Simulation summary

Within r2SCAN, CuZrCl6 [C2] is found to have a formation energy of -1.58 eV/atom.
Within PBEsol+DMFT at 600 K with a fixed double counting, paramagnetic, Co4Ni [R-3m] (double counting: fixed, kelvin: 600) is found to have a paramagnet's gap by DMFT of 0.0 eV, a mass enhancement by DMFT of 3.7, an electronic heat capacity coefficient γ by DMFT, per formula unit of 247.0 mJ/(mol K²), a paramagnet's largest lasting local moment along one axis by DMFT of 1.2 μB and a largest instantaneous local moment along one axis by DMFT of 1.75 μB.
Ga3O3(BO3) [P6_3/m] was studied in r2SCAN, where its density equals 5.20 g/cm³ and its cohesive energy equals 5.36 eV/atom.
Within G₀W₀@r2SCAN (with r2SCAN's spin-orbit coupling added), ordered Cs0.4Li0.6I [C2/m] is found to have a computed least direct gap by G0W0 with spin-orbit coupling of 6.07 eV and a computed excess of the least direct gap over the band gap by G0W0 with spin-orbit coupling of 0.00 eV.
LuOF [R-3m] was studied in G₀W₀@r2SCAN, where its computed excess of the least direct gap over the band gap by G0W0, before the exciton equals 0.14 eV.
NOI [Pmc2_1] was studied in r2SCAN+D4, where its density equals 2.46 g/cm³ and its energy above competing phases equals 414 meV/atom.
Mn2BiSb [P-6m2] was studied in r2SCAN, where its self-consistent bound on the energy product in r2SCAN equals 190 kJ/m³ and its magnetisation μ0M in r2SCAN equals 0.98 T.
CdFeVO5 [C2/c] was studied in r2SCAN+U, where its net magnetic moment equals 0.00 μB/atom.